Computed values

Crystal, Space group, System, Functional, Remark, Result
4H-carborundum, -, "Be_Si–Sc_Si complex, 4H polytype, charge 0, spin 1/2, on the quasi-cubic site of Si and the quasi-cubic site of Si, about C1 symmetry, nucleus: Sc with 5 C at 2.12 to 2.91 Å, part of the defect, 3.79 Å from the atom with the most spin", PBEsol on HSE06 geometries, transition-metal guests' couplings missed their lab check, isotropic ⁴⁵Sc hyperfine coupling constant A_iso 11.1 MHz; b(⁴⁵Sc) (where A∥ = a + 2b) 11.5 MHz
"hydroxylated monoclinic HfO₂(-111) surface (2.3 terminal OH/nm², 2.3 bridging OH/nm²)", -, "C atom (in C2H6Al; bonded to 3 H and Al) of the adsorbed product of the step O-H* + AlMe3 → O-AlMe2* + CH4, adsorbed at a surface density of 0.76 × 10¹⁴ per cm²", PBEsol ΔSCF on r2SCAN+rVV10 geometries, not checked against measurements; the product may have lower forms, ΔEB(C 1s) relative to gaseous Me3Al (reference C bound to 3 H and Al) -1.10 eV
Si (elemental silicon), -, "V_Si–Liᵢ complex, charge +1, spin 1, about C3v symmetry, nucleus: Li with 3 Si at 2.48 to 2.49 Å, part of the defect, 2.48 Å from the atom with the most spin", HSE06, -, ⁷Li isotropic hyperfine coupling constant 26.6 MHz; dipolar HFCC A_dip of ⁷Li (A∥ = A_iso + 2A_dip) -2.78 MHz; CQ(⁷Li) -0.11 MHz; net unpaired spin inside the atomic Voronoi polyhedron 0.315 electrons; local s-channel spin population (PAW-sphere projection) 0.006 electrons; net p-electron spin within the atom's projector augmented-wave sphere 0.027 electrons
wurtzite Al₀.₈₆B₀.₁₄N(0001) film sandwiched between N-terminated NbN(111) electrodes under short-circuit conditions, -, "monodomain ordered-alloy slab of 8 cation planes, minority cations forming zigzag chains, NaCl-structure NbN strained to be commensurate with the slab", RPBE on r2SCAN+rVV10 geometries, the same calculation in HSE06 missed its lab check; an electrode reconstructed; an interface reacted, Schottky barrier for electrons ΦBn (P away from the contact) 3.09 eV; Φn (P pointing toward the interface) 2.15 eV; depth of the valence-band maximum below the electrode Fermi level (P away from the interface) 1.00 eV; p-type Schottky barrier with polarisation pointing towards the interface 1.95 eV
pristine β-Si₃N₄(10-10), -, "C atom (bonded to 3 H and Si; C-Si 1.83 Å; one of 2 alike) of intact adsorbed SiMe3Cl, adsorbed at a surface density of 0.76 × 10¹⁴ per cm²", r2SCAN+rVV10, "at best metastable, as a reacted form is lower", shortest C–H bond length 1.09 angstrom; C-H bond length (max) 1.10 angstrom; height h above the top non-H atom of the adsorbate-free slab 3.1 angstrom
gaseous MgPh2, -, name: diphenylmagnesium, G0W0@ωB97X-D3(BJ)//ωB97X-D3(BJ), not checked against measurements, "electron binding energy of occupied level 2, numbered downward from the highest with degenerate levels taken together 8.9 eV; electron binding energy of occupied level 3, numbered downward from the highest with degenerate levels taken together 10.0 eV; electron binding energy of occupied level 4, numbered downward from the highest with degenerate levels taken together 11.8 eV; electron binding energy of occupied level 5, numbered downward from the highest with degenerate levels taken together 12.2 eV; electron binding energy of occupied level 6, numbered downward from the highest with degenerate levels taken together 13.2 eV; electron binding energy of occupied level 7, numbered downward from the highest with degenerate levels taken together 14.1 eV"
Cu grain-boundary diffusion in the Σ = 11 (113)[1-10] symmetric tilt GB of FCC Rh, -, -, RPBE, the same calculation in r2SCAN missed its lab check, ΔE for moving the solute from its most stable bulk Rh site to the segregation site (negative = downhill) -0.12 eV
α-Al2O3, R-3c, "Hf on Al's site next to a vacancy of O, in its lowest form at each charge", HSE06, not checked against measurements, "lowest principal value of the defect elastic dipole, q = +1, Fermi energy at the valence-band maximum (expansion positive) 7.9 eV; intermediate principal value of the force dipole tensor (elastic dipole, positive for dilation of the crystal) in the +1 charge state, EF at the valence band top 9.6 eV; largest eigenvalue of the defect force-dipole tensor at charge +1, with the Fermi level at the valence band edge (positive when the defect expands the lattice) 13.7 eV"
"pyridine adsorbed on AlN(0001), with three F for every four top Al atoms", -, "intact molecule, surface coverage 1.00 nm^-2", HSE06-D3//r2SCAN+rVV10, not checked against measurements; the slab has an unscreened polarization field; a bond of the surface opens, adsorption energy (negative if bound) -2.52 eV
the gas-phase oxidative addition Ir(Me-amd)(CO) + SiH2Cl2 → IrH(Me-amd)(SiHCl2)(CO), -, "Me-amd: N,N'-dimethylacetamidinate", ωB97M-V//ωB97X-D3(BJ), this method missed its lab check on transition metals' reaction enthalpies, reaction enthalpy ΔHr (298 K) -268.3 kJ/mol; reaction Gibbs energy ΔrG at 100 °C and 1 bar -198.1 kJ/mol; reaction Gibbs energy ΔrG at 200 °C and 1 bar -178.6 kJ/mol; reaction Gibbs energy ΔrG at 300 °C and 1 bar -159.3 kJ/mol; reaction Gibbs energy ΔrG at 400 °C and 1 bar -140.0 kJ/mol
gas-phase protolysis Ir(EtCp)(CO)2 + CH3OH → Ir(CH3O)(CO)2 + EtCpH, -, EtCpH: 1-ethylcyclopentadiene, transition-state theory with Eckart tunneling on PW6B95-D3(BJ)//ωB97X-D3(BJ), "the same calculation in ωB97M-V missed its lab check on rates; part of the path wasn't followed, so the barrier may be higher", "log10 k at 100 °C (high-pressure limit, k in cm³ molecule⁻¹ s⁻¹) -30.7; log10 k at 200 °C (high-pressure limit, k in cm³ molecule⁻¹ s⁻¹) -26.5; log10 k at 300 °C (high-pressure limit, k in cm³ molecule⁻¹ s⁻¹) -24.3; log10 k at 400 °C (high-pressure limit, k in cm³ molecule⁻¹ s⁻¹) -22.9"
the reaction CO2* → CO* + O* on Al/Ru-terminated RuAl(110), -, -, harmonic transition-state theory on rev-vdW-DF2, this method missed its lab check on barriers, "log10(kf/s⁻¹) at 200 °C 12.0; log10(kf/s⁻¹) at 300 °C 12.2; log10(kf/s⁻¹) at 400 °C 12.3; 300 °C reverse rate constant per site at unit coverages, log10(k/s⁻¹) -2.3; log10 of the fraction of gas-phase collisions with the surface that lead to reaction at 300 °C 0.0"
Al₂O₃ on the Ga-terminated GaAs(001) surface, -, Ga atom (bonded to 1 O at 2.26 Å and 2 As at 2.58 to 2.65 Å; 0.0 Å from the defect's centre; 0.2 Å into the GaAs from the interface) at a Ga dangling bond (backed by two As and one O) (charge -1; 0.2 Å into the GaAs from the interface) in a stack, HSE06 ΔSCF, atoms' shifts narrowly missed their lab check; one small model of the interface; includes a wider rearrangement of the stack, ΔBE(Ga 2p) vs. the interior average of defect-free GaAs -0.85 eV
α-cristobalite SiO2(101) with 4.9 F per nm², -, "etch step (*O)2SiF2 + ClF3(g) → (*O)SiF3 + *OClF2 (ClF3 breaking the Si-O back bond; once the site has reacted with 1 HF), 1.63 nm² cell", HSE06-D3(BJ)//r2SCAN+rVV10 with a CCSD(T) cluster correction, r2SCAN+rVV10 missed its lab check on barriers; a lower path may exist, E_act (adsorbed reactants → TS) 1.07 eV; barrier height relative to the separated reactants 0.80 eV; backward barrier 1.02 eV
In–P bond cleavage in In(OH)₂(H₂O)-PH₂ (a cluster model of InP) by OH⁻ in aqueous solution, -, "2 additional explicit water molecules, 1 M etchant, hydrolysis", LC-ωPBE-D3(BJ)/SMD//B3LYP-D4, "this method missed its lab check; the change with temperature is unreliable; the metal has fewer neighbors than in many solids, so may react far more easily than its film; the metal may hold too few waters; ωB97M-V's barriers on metals are below measured ones", log10 of the Eyring rate constant per bond (s⁻¹) at 80 °C and 1 M etchant -3.3
rutile (titanium(IV) oxide), -, "Ga_Ti–Hᵢ complex, charge -1, spin 1/2, about C1 symmetry, nucleus: Ti with 6 O at 1.95 to 2.04 Å, with the most spin", HSE06, -, net unpaired spin inside the atomic Voronoi polyhedron 0.720 electrons; local s-channel spin population (PAW-sphere projection) 0.007 electrons; net p-electron spin within the atom's projector augmented-wave sphere 0.006 electrons; Nd↑ − Nd↓ in the atom's PAW sphere 0.700 electrons